Simulation summary

Compound, Space group, Functional, Energy per atom referenced to the P6̄m2-ordered phase with 50% unlike pairs [meV atom⁻¹]
AuCdSn₂, P3̄m1, PET-OMAD-S (machine-learned potential), -34.95